Calculated properties

Compound  System  Method  Remark  Result
H-covered Si(001)-2×1  reaction Ge2H6(g) + H* → GeH3* + GeH4(g) (exchange with a surface group; the molecule's Ge atom gives one of its own H atoms to the leaving group, and takes the surface's) at a surface Si atom, in-plane supercell area 2.36 nm²  RPBE//r2SCAN+rVV10  not checked against measurements; a lower path may exist  activation barrier (from the adsorbed state) 1.42 eV; transition-state energy (relative to the separated reactants) 1.80 eV; reverse barrier (from the adsorbed products) 1.64 eV; overall barrier (largest rise from any state to a later one, desorption included) 1.80 eV
H-covered Si(001)-2×1  reaction SiHCl3(g) + H* → SiHCl2* + HCl(g) (exchange with a surface group; the two bonds swap partners) at a surface Ge atom next to Ge, in-plane supercell area 2.36 nm²  ωB97M-V//r2SCAN+rVV10 with a CCSD(T) cluster correction  not checked against measurements  activation barrier (from the adsorbed state) 2.05 eV; transition-state energy (relative to the separated reactants) 1.67 eV; reverse barrier (from the adsorbed products) 1.47 eV; overall barrier (largest rise from any state to a later one, desorption included) 2.05 eV
a-Si$_{3}$N$_{4}$ slab terminated by NH$_{2}$ (4.3 nm⁻²) and NH (4.3 nm⁻²)  reaction NH2* + Si(nBu)(OH)3 → C4H11O3Si* + NH3 (Si(nBu)(OH)3 = butyltrihydroxysilane), in-plane cell area 1.16 nm²  r2SCAN+rVV10  this method missed its lab check on barriers; its edge-sharing tetrahedra may be unusually reactive; one patch of a glass that a learned potential made; the slab has a lower form  activation barrier (from the adsorbed state) 1.10 eV; transition-state energy (relative to the separated reactants) -0.35 eV
amorphous Al$_{2}$O$_{3}$ surface bearing 7.2 OH groups per nm²  reaction acetone → acetone* (bound by its C and its O), in-plane cell area 1.11 nm²  rev-vdW-DF2//r2SCAN+rVV10  r2SCAN+rVV10 missed its lab check on barriers; a lower path may exist; includes a surface proton's move; one patch of a glass that a learned potential made; the slab has a lower form  activation barrier (from the adsorbed state) 1.11 eV
bare Ru(0001)  reaction MoCl5 → MoCl5* (between the inhibitors) at a full inhibitor layer of ethanol (bound by EtOH → C2H5O* + ½ H2; 5.7 per nm²), 1.57 nm² cell  r2SCAN+rVV10  not checked against measurements; the adsorbed precursor is ionized, so this holds only at about one per cell; the inhibitors move aside, over an unknown barrier; the top may be a constrained point on the way into the layer  activation barrier (from the adsorbed state) 0.22 eV
hydroxylated m-HfO$_{2}$(001) with 7.6 bridging OH groups per nm²  reaction O-H* + ZnEt2 → O-ZnEt* + C2H6 (first ligand exchange), in-plane supercell area 1.06 nm²  rev-vdW-DF2//r2SCAN+rVV10  r2SCAN+rVV10 missed its lab check on barriers  activation barrier (from the adsorbed state) 0.54 eV; transition-state energy (relative to the separated reactants) -0.26 eV; reverse barrier (from the adsorbed products) 1.81 eV; overall barrier (largest rise from any state to a later one, desorption included) 0.54 eV
W(110) (clean surface)  reaction C6H6N* + NH3 → aniline + NH2* at a full inhibitor layer of aniline (bound by aniline → C6H6N* + ½ H2; 2.0 per nm²), in-plane cell area 1.48 nm²  RPBE//r2SCAN+rVV10  r2SCAN+rVV10 missed its lab check on layers' densities and losses; a higher saddle may lie on the way; the reference surface relaxed to a lower form  activation barrier (from the adsorbed state) 0.82 eV; transition-state energy (relative to the separated reactants) 0.74 eV
O-Ru(CO)$_{3}$(tmm·H)* on amorphous SiO$_{2}$ (4.1 OH nm⁻²) formed by chemisorption of Ru(tmm)(CO)$_{3}$ at a surface O-H site  reaction Ru(CO)3(tmm·H)* + H2 → Ru(CO)2(tmm·H)(H2)* + CO, in-plane cell area 1.45 nm²  HSE06-D3(BJ)//r2SCAN+rVV10  not checked against measurements; a lower path may exist; one patch of a glass that a learned potential made; the ligand could probably leave far faster unaided; the slab has a lower form  activation barrier (from the adsorbed state) 1.44 eV; transition-state energy (relative to the separated reactants) 1.33 eV
bare Cu(111)  reaction HfCp2Cl2 → Hf(C5H5)Cl2* + C5H5* (HfCp2Cl2 = dichlorobis(cyclopentadienyl)hafnium), 0.88 nm² cell  RPBE//r2SCAN+rVV10  r2SCAN+rVV10 missed its lab check on barriers; a higher saddle may lie on the way; crowded by its periodic images; the saddle covers only part of the step  activation barrier (from the adsorbed state) 2.42 eV; transition-state energy (relative to the separated reactants) 2.83 eV
amorphous InGaZnO$_{4}$ with 6.9 OH groups per square nanometer  reaction O-H* + AlMe3 → O-AlMe2* + CH4 (first ligand exchange), in-plane supercell area 1.16 nm²  HSE06-D3(BJ)//r2SCAN+rVV10  r2SCAN+rVV10 missed its lab check on barriers; one patch of a glass that a learned potential made  activation barrier (from the adsorbed state) 0.54 eV; transition-state energy (relative to the separated reactants) -1.33 eV; reverse barrier (from the adsorbed products) 1.99 eV
otherwise clean Si(001)-2×1, with one P atom in the nearest like top site that isn't bonded to the site  reaction Cl* + H* → HCl(g) (recombinative desorption) at neighbouring atoms of two dimers in one row (Si-Cl and Si-H), 2.36 nm² cell  HSE06-D3(BJ)//r2SCAN+rVV10  r2SCAN+rVV10 missed its lab check on barriers; a lower path may exist; no saddle was found  activation barrier 2.74 eV
otherwise H-covered 4H-SiC(000-1) with bilayer steps  reaction CH3* → CH2* + H* (decomposition of an adsorbed fragment; the group's H moves to a surface Si atom that is two bonds from its site) at two neighbouring atoms of a step's edge (Si-CH3 and bare Si), 2.62 nm² cell  rev-vdW-DF2//r2SCAN+rVV10  r2SCAN+rVV10 missed its lab check on barriers  activation barrier 1.34 eV; reverse barrier 0.76 eV